ordered Co₂Ge₀.₅Si₀.₅ (space group #31), spins: c | r²SCAN with spin-orbit coupling | band gap by r2SCAN with spin-orbit coupling: 0.00 eV